First-principles data

We ran hybrid DFT (HSE06) on Cu2Au7 [P-62m, #189] (remark: doubtful) and found that its DOS near EF (about ±0.4 eV) is 0.263 states/eV per atom.

When a Mo dopant on a Ta site in ditantalum silicide [I4/mcm, #140] (1 out of 16) is calculated with DFT (r2SCAN), the DOS near EF (about ±0.4 eV) is 0.564 states/eV per atom.

We ran TM on a neutral Ge-on-Pd antisite in PdNbGe [P-62m, #189] (cell size N_atoms = 27) and found that its DOS near EF (about ±0.4 eV) is 0.640 states/eV per atom.

We ran r2SCAN+SOC on Ag4Ca3Sr [Pmm2, #25] and found that its DOS near EF (about ±0.4 eV) is 0.533 states/eV per atom.

When the neutral O vacancy in TlRuTeO6 [P312, #149] (cell size N_atoms = 27) is calculated with DFT (r2SCAN), the DOS near EF (about ±0.4 eV) is 0.234 states/eV per atom, the spin polarization around the Fermi energy is -45.70 %, the total spin moment ms of the cell is 5.141 μ_B and the largest on-site spin moment is 1.500 μ_B.

We ran rev-vdW-DF2 on Mo4NbTaP6 [P-6m2, #187] and found that its DOS near EF (about ±0.4 eV) is 0.448 states/eV per atom.

When a neutral Cu-on-Zr antisite in Cu3Co2Zr3 [P31m, #157] (cell size N_atoms = 24) is calculated with rev-vdW-DF2, the DOS near EF (about ±0.4 eV) is 0.759 states/eV per atom.

When H substituting for O in Bi2O2Te [I4/mmm] (10% H) is calculated with hybrid DFT (HSE06), the DOS near EF (about ±0.4 eV) is 0.173 states/eV per atom.

When TaNbNi2Pt2 [Pmm2] is calculated with hybrid DFT (HSE06), the DOS near EF (about ±0.4 eV) is 0.470 states/eV per atom.

When the neutral Pd vacancy (site 2 of 5) in GaPd14V [P4/mmm, #123] (cell size N_atoms = 32) is calculated with r2SCAN+D3(BJ)-ATM, the DOS near EF (about ±0.4 eV) is 1.102 states/eV per atom, the spin polarization around the Fermi energy is 20.20 % and the largest on-site spin moment is 1.692 μ_B.

We ran r2SCAN+SOC on the neutral Pt vacancy in Pt12W [Im-3, #204] (cell size N_atoms = 26) and found that its DOS near EF (about ±0.4 eV) is 0.971 states/eV per atom.

When PtRbF6 [R-3m, #166] is calculated with DFT-PBEsol, the DOS near EF (about ±0.4 eV) is 0.955 states/eV per atom.